With PBEsol, we obtain for Hf4NbCrN6 (Amm2, orthorhombic) (remark: doubtful: two programs disagree under PBEsol) a spin polarization around the Fermi energy of 16.79 % and a max. atomic spin moment ms of 2.204 μ_B.
With HSE06, we obtain for CsGdSe2 (P63/mmc, hexagonal) (same cell size and shape as CsGdS2) a calculated energy gap of 2.2 eV.
Calculations on Ti2NiAl3 (R-3m, rhombohedral) (same cell size and shape as Hf2NiAl3) with r2SCAN yield a near-Fermi-level density of states (DOS, window half-width ≈ 0.2 eV) of 0.569 states/eV per atom, a spin polarization around the Fermi energy of -17.21 %, a Voigt–Reuss–Hill shear modulus of 74.72 GPa, a Hill-averaged Young's modulus of 176.7 GPa, a C11 of 199.5 GPa and a C12 of 43.31 GPa.
With SCAN, we obtain for fcc Ar (Fm-3m) (at 1.5 GPa) (remark: doubtful) a harmonic average of the effective mass of holes over crystal directions of 2.198 m_e.
Calculations on Ga3N2P (R32, rhombohedral) (same cell size and shape as Ga3N2As) with r2SCAN yield an electron effective mass m* of 0.26 m_e.
Calculations on Hg2Li2SrP2 (R-3m, rhombohedral) with MACE-MPA-0 (machine-learned potential) yield a C11 of 71.58 GPa, a C12 of 30.74 GPa, a C13 of 35.86 GPa, a C33 of 57.08 GPa and a C44 of -26.75 GPa.
With HSE06+D3, we obtain for C5H6N2O4 (P-1, triclinic) (under 6 GPa) a calculated energy gap of 4.5 eV.
With PBEsol, we obtain for RuCuAl4 (P4/mmm, tetragonal) (under biaxial strain of +0.75% in the (001) plane) a near-Fermi-level density of states (DOS, window half-width ≈ 0.2 eV) of 0.451 states/eV per atom, an energy relative to the unstrained structure of 0.801 meV/atom and a direction-averaged in-plane stress σip (positive for tension) of 1.194 GPa.
Calculations on NaCrHfTe4 (Cm, monoclinic) (alternating spin-up and spin-down (001) planes) with r2SCAN yield a max. atomic spin moment ms of 3.311 μ_B and a total energy with respect to the ferromagnetically initialized calculation of -9.87 meV per Cr atom.
Calculations on ordered MoSe1.5Te0.5 (P-6m2, hexagonal) with r2SCAN+D3(BJ) yield an electron effective mass m* of 0.71 m_e.
Calculations on Ti3Ni4 (I4/mmm) with AM05 yield a near-Fermi-level density of states (DOS, window half-width ≈ 0.2 eV) of 1.064 states/eV per atom.
With r2SCAN, we obtain for AuPd3 (Cmmm) (at 1.5 GPa) a cell length a of 5.582 Å, a cell length b of 7.934 Å, a unit cell dimension c of 2.789 Å, a crystallographic density Dx of 13.88 g cm⁻³, a mean nearest-neighbour distance of 2.789 Å and a minimum first-shell coordination distance d_min of Au of 2.789 Å.
Calculations on CuPd4In (Cmmm) with PBEsol yield an atomic volume of 15 Å³/atom.
Calculations on AgTlVF6 (F-43m) with HSE06 yield a magnetic moment per atom of 0.1 μ_B/atom.
Calculations on V3InN (Pm-3m, cubic) with PET-OMAD-S (machine-learned potential) yield a Voigt–Reuss–Hill shear modulus of 78.81 GPa, a Hill-averaged Young's modulus of 207.9 GPa, a C11 of 320.3 GPa, a C12 of 127.3 GPa, a C44 of 68.83 GPa and a Hill-averaged Poisson ratio of 0.319.
With r2SCAN, we obtain for AgHg2GaSe3S (Cm, monoclinic) a formation energy per atom of -0.4 eV atom⁻¹.